| Compound | Symmetry | Method | Volume [Å³ per atom] |
|---|---|---|---|
| CaAu2O3 | Pccm, No. 49 | DFT-r2SCAN | 14.3 |
| CsRbO | P21/m, No. 11 | DFT-r2SCAN | 28.7 |